PBE run on VC₂ (space group P6/mmm), at the lattice parameters of VB₂ finished: lowest ω_opt(Γ) (< 0 if imaginary) = -497.3 1/cm
SevenNet-0 (machine-learned potential) run on Zn₂SSe (space group P3m1), (0001) plane strained biaxially by -0.8% finished: lowest ω_opt(Γ) (< 0 if imaginary) = 66.95 1/cm